First-principles data

IrSiAsP [P2₁/c]
functional: r2SCAN
incompressibility: 159 GPa

ordered Mg₀.₁₂₅Cd₀.₈₇₅Te₀.₀₆₂₅S₀.₉₃₇₅ [P4/mmm]
functional: r2SCAN
shear elastic modulus: 39 GPa
elastic modulus: 99 GPa

MgSb₂S₄(0 0 1) surface [C2/m]
functional: r2SCAN
E_vac − E_VBM: 5.66 eV

LaAl₂N₃(0 1 0) surface [Cmc2₁]
functional: r2SCAN
surface formation energy: 1.45 J/m2